Computed values

hexagonal LaMn3Ge2 [P6_3/mmc], Cu substituting for Mn (7-fold site), 16.7% Cu doping / PBEsol (remark: doubtful: the cells may differ in a second way, such as a distortion that only some of them made, so their differences needn't come from the stated change) / DOS within ~0.4 eV of E_F: 0.743 states/eV per atom / DOS spin polarization near E_F: 3.07 % / total spin magnetic moment of the cell: 5.11 Bohr magnetons / highest spin magnetic moment among all atomic sites: 2.745 Bohr magnetons
cubic MgRuCoGe [F-43m] / vdW-DF3-opt2 / DOS within ~0.4 eV of E_F: 0.701 states/eV per atom
tetragonal Co2PtPd [P4/mmm] / EAM (force field) / incompressibility: 208 GPa
PdSe2 [Pa-3], Zr substituting for Pd, 1 in 8 / HSE06 / DOS within ~0.4 eV of E_F: 0.475 states/eV per atom
MoFe2Co2 [P-1] / r2SCAN+rVV10 (remark: doubtful: it includes the strain energy of another functional's geometry) / mixing energy relative to MoFe4 and MoCo4 in the I4/m structure: -42.38 meV/atom
trigonal Ga2Al2P3Sb [P3m1], Ge substituting for Al (next to 3 P and 1 Sb), 12.5% Ge doping / HSE06 / calculated HOMO-LUMO gap: 0.000 eV
MnCo2Sn [P4/mmm], neutral Co-on-Sn antisite, 32-atom cell / r2SCAN / DOS within ~0.4 eV of E_F: 0.735 states/eV per atom / DOS spin polarization near E_F: -19.91 % / total spin magnetic moment of the cell: 46.06 Bohr magnetons / highest spin magnetic moment among all atomic sites: 3.544 Bohr magnetons
tetragonal RaAl2Te4 [I422], K substituting for Ra, 1-in-4 replacement / PBEsol / substitution energy E_sub: 2.4 eV
orthorhombic La3Pt2NiZnSn2 [Amm2], (010) surface plane, 6.5-Å-thick slab / PBEsol / calculated energy gap: 0.0 eV
NaAlAsO4F [C2/c], neutral F vacancy, 32-atom cell / DD-r2SCANH / calculated widest gap in the density of states around E_F: 4.082 eV / calculated HOMO-LUMO gap: 2.576 eV / total spin magnetic moment of the cell: 1 Bohr magnetons / highest spin magnetic moment among all atomic sites: 0.085 Bohr magnetons
Cu2HfSe2Te [C2/m], (110) surface, 7.7 Å film / r2SCAN / surface energy per unit area: 0.5 J/m^2
SrCaCu2P2 [P-3m1], (11-20) surface, 8.0 Å film / HISS / calculated energy gap: 1.6 eV